Computed values

When rhombohedral KCuCl₂ (R3̄m) is calculated with HSE06, the theoretical smallest direct gap is 5.150 eV.
When an Au-for-Ni substitution (next to 3 Al, 7 Ni and 2 Zn) in monoclinic Ni₄ZnAl (C2/m) (1/24 substitution) is calculated with r2SCAN, the lattice constant a is 8.445 Å, the lattice constant b is 2.610 Å, the lattice constant c is 6.818 Å, the mean distance from the doped site to its 12 nearest neighbours is 2.600 Å and the change in volume per atom is 1.995 %.
When a cubic CmO₂(311) slab (Fm3̄m) (9.7 Å thick film) is calculated with LDA+U (remark: doubtful), the density of states within about 0.2 eV of the Fermi level is 0.555 states/eV per atom and the spin polarisation near the Fermi level is 100 %.
When a Sb-for-Mg substitution in cubic Mg₂SiO₄ (Fd3̄m) (1/16 substitution) is calculated with HSE06, the theoretical gap between filled and empty levels is 1.779 eV, the net spin moment of the cell is 1 μB and the largest spin moment on one atom is 0.193 μB.
We ran r2SCAN on tetragonal Sr₂MgPd₄Si₃ (P4̄m2) and found that its lattice constant a is 4.332 Å and its lattice constant c is 10.20 Å.
We ran r2SCAN on a Co-for-Pt substitution (next to 4 Pt and 8 W) in orthorhombic WPt (Amm2) (1/18 substitution) and found that its density of states within about 0.4 eV of the Fermi level is 0.579 states/eV per atom.
When In substituting for Au (site 3 of 4) in Au4Ga3Sb3 (P3m1) (1 in 12) is calculated with HSE06, the substitution energy is 0.8 eV.
We ran rVV10 on monoclinic Hf₃S₂SeTe₃ (Cm) and found that its energy of formation is -1.1 eV per atom.
We ran HSE06 on a neutral Ca vacancy in CaGaI3 (C2/m) (30-atom cell) and found that its theoretical widest gap near the Fermi level is 2.078 eV and its theoretical gap between filled and empty levels is 2.078 eV.
When tetragonal RbO₈ (P4/mmm) is calculated with rVV10, the density of states within about 0.4 eV of the Fermi level is 0.447 states/eV per atom.
We ran PET-MAD-S 1.6 (machine-learned potential) on a trigonal MgHgTe₂(112̄0) slab (P3m1) (9.2 Å thick film) and found that its surface energy is 0.3 J/m².
We ran vdW-DF-cx on a Ba-for-Sc substitution in orthorhombic perovskite ScAlO₃ (1/8 substitution) and found that its net spin moment of the cell is 1 μB and its largest spin moment on one atom is 0.205 μB.
When WReSn (I4/mmm) is calculated with MS-PBEl (remark: doubtful), the density of states within about 0.4 eV of the Fermi level is 0.412 states/eV per atom.
We ran r2SCAN on an orthorhombic perovskite BaHfS₃(001) slab (3.5 Å thick film) (remark: doubtful: it includes the strain energy of another functional's geometry) and found that its surface energy is 1.0 J/m².
When TiSi2-type TiGe₂ is calculated with r²SCAN+rVV10 (remark: doubtful: it includes the strain energy of another functional's geometry), the energy of formation is -0.4 eV per atom.
We ran sX-LDA on the (100) surface of ScTaO4 (Pmn21) (7.8 Å film) and found that its ionization potential is 8.7 eV.